DFT results

| compound | symmetry | case | method | remark | result |
|---|---|---|---|---|---|
| Zr₆V₅BiC₂ | R3m | well-separated dopants | r²SCAN+rVV10+SOC | doubtful: it includes the strain energy of another functional's geometry | E(pair) − E(isolated defects) 0.517 eV |
| BaAg₂Te₂ | Pnma | (010)-oriented surface, 9.2-Å-thick slab | HISS | - | calculated VBM–CBM gap 2.13 eV |
| BaCo₂N₂ | I4/mcm | - | LDA | - | N(E) within ~0.2 eV of E_F 0.203 states/eV per atom |
| Cu₂Al₂Se₃Te | C2 | - | HSE06 | - | calculated maximum gap around the Fermi energy 2.112 eV; calculated energy of the lowest unoccupied state relative to the highest occupied state 2.112 eV |
| Sc₅InN₆ | P2/m | substitutional Al on the Sc site (site 3 of 3), 1 in every 10 substituted | r2SCAN | - | energy of substitution 2.33 eV |
| Cs₂ThH₂S₄ | P1̄ | (110)-oriented surface, 6.5-Å-thick slab | HSE06 | - | EA 1.80 eV |
| CoSb2O3Br2 | P-1 | sheet, 1 layer | r2SCAN | not the ground state; doubtful | electron band mass 3.83 mₑ |
| Sr₂HfTe₄ | Pbam | (100)-oriented surface, 8.2-Å-thick slab | HSE06 | - | E_surf 0.54 J/m2 |
| Ce₄TeSe₃F₄ | I4mm | - | PBEsol | - | formation energy -2.67 eV/atom |
| Rh₂ZnB | Cmcm | - | HSE06 | - | N(E) within ~0.2 eV of E_F 0.265 states/eV per atom |
| V₃W₃Mo₂ | Immm | (010)-oriented surface, 6.5-Å-thick slab | PBEsol | - | N(E) within ~0.2 eV of E_F 1.132 states/eV per atom |
| Ni₃Ag₅Au₄In₄ | P4̄3m | - | PBEsol | doubtful: the cell and its end members may not have kept one structure | enthalpy of mixing ΔH_mix from the Fm3̄m end members Ni₂AuIn and Ag₂AuIn 48.77 meV atom⁻¹ |
| Ca₃Ag₂Zn | P4/mmm | - | r2SCAN | - | atomic volume 24.9 Å^3/atom |
| In4AlPSb4 | Imm2 | (010) surface, 11.2 Å film | HSE06 | - | EA 3.87 eV |
| Zr2Ir6B | Fm-3m | (111) surface, 18.6 Å film | r2SCAN | - | vacuum work function 5.21 eV |
| MgGeAsP | I2₁2₁2₁ | - | LDA | - | hole effective mass (harmonic mean over directions) 0.210 mₑ |